formula, symmetry, case, functional, strain normal to the (001) plane [%]
Nb1 Ta1, "P4/nmm, tetragonal", -3% (001) biaxial strain, DFT-PBE, 3.628
Zr4CP4, I4/mmm, +0.75% biaxial strain in the (001) plane, DFT-PBEsol, -0.948
Al1 As1 Co2 La2, "P4mm, tetragonal", +1.5% (001) biaxial strain, DFT-PBE, -1.627
B4 C4 Ca1 Ti1, "P4/m, tetragonal", -2% (001) biaxial strain, DFT-PBEsol, 0.317